Q: What does MACE-MPA-0+D3(BJ) (machine-learned potential) give for an indium-on-aluminum substitution in ordered Ga0.5Al0.5P (No. 115) (1 in every 8 substituted)?
A: The energy of substitution is 0.99 eV.

Q: What does SevenNet-l3i5 (machine-learned potential) give for a selenium-on-fluorine substitution (next to 2 Cs and 4 Rb) in Cs2F3Rb (No. 69) (in-plane biaxial strain of -1.2%, (110) orientation (pseudocubic {100}), 1-in-15 substitution)?
A: The energy of substitution is 4.78 eV.

Task: estimate the DFT-PBEsol result for an antimony-on-silicon substitution (next to 4 Pd and 4 Pt) in GePd2Pt2Si (No. 8) (1 in every 6 substituted).
Answer: energy of substitution 1.68 eV

Q: What does DFT-PBEsol give for Ga substituting for Si (10-fold site) in Ta5Si3 (Fmmm) (1 in 12)?
A: The energy of substitution is 0.60 eV.

Task: estimate the DFT (LDA) result for a cobalt-on-iron substitution in FeLiP (No. 129) (1 in every 8 substituted) (remark: doubtful: it includes the strain energy of another functional's geometry).
Answer: energy of substitution -0.29 eV

Q: What does DFT-PBE give for S substituting for As in ZnSiAsBi (R3m) (1 in 7)?
A: The energy of substitution is -0.36 eV.

Task: estimate the DFT-PBE result for a silicon-on-aluminum substitution (site 1 of 2) in β-AlF3 (1 in every 6 substituted) (remark: doubtful).
Answer: energy of substitution 5.68 eV

Task: estimate the DFT-PBEsol result for a lead-on-indium substitution (site 1 of 2) in GaInPSb (No. 6) (1 in every 8 substituted) (remark: doubtful).
Answer: energy of substitution 0.87 eV

Q: What does PET-OMAD-S+D3(BJ) (machine-learned potential) give for a bromine-on-selenium substitution (next to 3 W) in MoSe2Te2W (No. 156) (1 in every 8 substituted)?
A: The energy of substitution is 0.68 eV.

Q: What does DFT-r2SCAN give for an aluminum-on-zinc substitution in ordered Mg0.5Zn0.5Se (No. 156) (1 in every 9 substituted)?
A: The energy of substitution is 1.20 eV.

Q: What does PBE+D3 give for a chlorine-on-oxygen substitution (site 3 of 8) in ordered Sn0.5Si0.5O2 (No. 4) (1 in every 16 substituted) (remark: doubtful: it includes the strain energy of another functional's geometry)?
A: The energy of substitution is 3.59 eV.

Task: estimate the DFT-r2SCAN result for In substituting for Hf in HfTe2 (Fd-3m) (1 in 16) (remark: doubtful).
Answer: energy of substitution 2.38 eV

Task: estimate the DFT-PBEsol result for a sulfur-on-nitrogen substitution (site 1 of 2) in β-NaFeO2-type MgN2Si (1 in every 16 substituted) (remark: doubtful).
Answer: energy of substitution 3.97 eV

Q: What does DFT-PBEsol give for C substituting for As (site 2 of 5) in In6PAs5 (P3m1) (1 in 20)?
A: The energy of substitution is 3.27 eV.

Q: What does DFT-r2SCAN give for Ta substituting for Hf in ZrHfO4 (P-4m2) (1 in 4) (remark: doubtful: it includes the strain energy of another functional's geometry)?
A: The energy of substitution is 3.82 eV.

Q: What does DFT-PBE give for a phosphorus-on-oxygen substitution (next to 4 Mg and 2 Zn) in CrMg6O8Zn (No. 123) (1 in every 16 substituted) (remark: doubtful: it includes the strain energy of another functional's geometry)?
A: The energy of substitution is 6.01 eV.

Q: What does DFT-PBEsol give for an arsenic-on-selenium substitution in Hg3SeTe2 (No. 119) (1 in every 5 substituted)?
A: The energy of substitution is 0.93 eV.

Task: estimate the PW91 result for Sb substituting for Ge (3-fold site) in SnGe2SeTe2 (P3m1) (1 in 8) (remark: doubtful: it includes the strain energy of another functional's geometry).
Answer: energy of substitution 0.64 eV

Task: estimate the MACE-MPA-0 (machine-learned potential) result for a bismuth-on-tungsten substitution in N2TiW (No. 187) (1 in every 9 substituted).
Answer: energy of substitution 5.71 eV

Q: What does PET-OMat-S+D3(BJ) (machine-learned potential) give for a silicon-on-gallium substitution in a sheet of ordered In0.5Ga0.5Se (1 in every 9 substituted)?
A: The energy of substitution is 1.08 eV.

Task: estimate the PET-MAD-S 1.6 (machine-learned potential) result for a silicon-on-gallium substitution in ordered Ga0.4Al0.6P (No. 8) (1 in every 6 substituted).
Answer: energy of substitution 0.70 eV

Q: What does MACE-MPA-0 (machine-learned potential) give for a molybdenum-on-hafnium substitution in ordered Hf0.5Zr0.5W2 (No. 216) (1 in every 4 substituted)?
A: The energy of substitution is 1.84 eV.

Task: estimate the DFT-r2SCAN result for Hg substituting for Ga in Li2IrGa (F-43m) (1 in 8).
Answer: energy of substitution 1.60 eV

Task: estimate the DFT-PBEsol result for a manganese-on-iron substitution (14-fold site) in Al2CFe6 (No. 123) (1 in every 24 substituted).
Answer: energy of substitution 0.04 eV